Calculated properties

As2Se3 in non-crystalline form, one N2 molecule, at one cell's lowest site, centred 2.93 Å from the nearest atom of the undisturbed glass, closest contact N to Se 3.33 Å by rev-vdW-DF2 on r²SCAN+rVV10 geometries (remark: not checked against measurements; a learned potential made the glass) -> solution energy E_sol (gas-phase reference, negative = bound) -0.13 eV
ordered In0.5Al0.5P (P-4m2, #115), Cl-for-P substitution, with the pure elements as reservoirs by rev-vdW-DF2 with HSE06 band edges (remark: not checked against measurements) -> energy of defect formation with the Fermi level at the gap centre 0.54 eV, most stable charge state with the Fermi level at midgap 0.00 e
Pca2₁ ZrO2 with 6.25% La on cation sites, compensated by vacancies on 1.56% of O sites, (001) film at +2% biaxial strain, one quasi-random Zr30La2O63 cell, uniform polarization reversal through the tetragonal structure by GGA-PBEsol (remark: not checked against measurements) -> transition-state energy for polarization switching, relative to the initial polar state 35.1 meV per formula unit, E_reversed − E_initial (dopants fixed in place) 30.7 meV per formula unit, c-axis spontaneous polarization, half the polarization change on switching 37.8 μC/cm2
interstitial Zn near the interface of amorphous HfO2 on amorphous InGaZn4O7, 5.9 Å into the amorphous HfO2 from interface 1, bonded to 5 O at charge +2, Fermi level at the VBM of amorphous InGaZn4O7, against hcp Zn by HISS (remark: one site in one model; includes a wider rearrangement of the stack; not converged with the cell's size; a hybrid's energy for a metal is a doubtful reference; not checked against measurements) -> E_f (q = +2) -6.21 eV
N in-diffusion at the Al-terminated (110) surface of γ-TiAl, indices of the four-atom cell, the most weakly bound atom of an adsorbed layer of 4.4 N atoms/nm² (3 per cell), with the others left on the surface, from its most stable site on the surface to that up to 2.15 Å deep by RPBE on rescaled rev-vdW-DF2 geometries (remark: not checked against measurements; the shallow and deep sites lie at nearly one depth) -> overall ΔE‡ (no ZPE correction) 0.90 eV
elementary step AlH2Br* → AlH2* + Br* on D0₂₃-type ZrAl3(110) with Al termination by harmonic transition-state theory on RPBE//rev-vdW-DF2 -> log10 kf(200 °C) in s⁻¹ 9.8, log10 kf(300 °C) in s⁻¹ 10.4, log10 kf(400 °C) in s⁻¹ 10.7, log10 of the reverse rate coefficient in s⁻¹ per surface site at 300 °C, for unit coverages of the reacting species 10.8, reactive sticking coefficient at 300 °C (log10) 0.0
interstitial O in the SiO2/Si(110) interface region, 0.9 Å into the amorphous SiO2 from interface 2, bonded to 2 Si at charge 0, Fermi level at the VBM of Si, against O2 molecules by r²SCAN (remark: one site in one model; the defect moves or rebonds away from this site; not checked against measurements) -> E_f (q = 0) -3.80 eV
beta-Si3N4, Tc-for-Si substitution, net spin 2 μB at charge -5 and 1 μB at charge -6 by r²SCAN (remark: an unsure charge correction; such energies were too low in their lab check) -> E_opt (vertical), electron photoionization to the conduction band from charge -6 0.82 eV, vertical emission energy for radiative capture of a hole by the defect in charge state -6 4.17 eV
O vacancy in amorphous In–Ti–O with a cation ratio In:Ti of 5:1, mean over sites, Fermi level at the conduction band minimum, against ½O2 by HISS (remark: a learned potential made the glass; not checked against measurements; single trapped electrons weren't searched, and may be lower in hybrids) -> E_f (q = +2) 3.70 eV
Ta2N (P-31m, #162), Cd-for-N substitution, the lowest of the inequivalent sites, rich limits set by the pure elements or spontaneous vacancies, ignoring other compounds by optB86b-vdW on r²SCAN geometries (remark: not checked against measurements) -> dissolution energy of Cd from bulk Cd (Ta-rich) 7.19 eV, dissolution energy of Cd from bulk Cd (N-rich) 10.28 eV
wurtzite GaN (P63mc, #186), vacancy–P defect pair (V_N–P_N), charge +1, C1 symmetry, local vibrational mode: the 2nd highest of 3, in a phonon gap by r²SCAN (remark: its lab check passed, but had no case like this) -> harmonic wavenumber ν̃ 474 cm⁻¹
a-In–Ga–Zn–O with cation ratio In:Ga:Zn = 3:2:1, O atom (bonded to 4 In; 2.77 Å from the defect) at an O vacancy holding one H (charge +1; as H on metal; the missing O was bonded to 3 In; nearest metals In at 2.0 Å, In at 2.5 Å, In at 3.2 Å, In at 3.3 Å and Ga at 3.5 Å) by r²SCAN (remark: not checked against measurements; a learned potential made the glass; without the cell's charged background, about 0.2 eV higher per unit of positive charge; with the core hole its sign may differ) -> initial-state O 1s core-level binding energy shift relative to the O average in the defect-free film -0.20 eV, defect-induced initial-state shift in the O 1s binding energy of the same atom 0.01 eV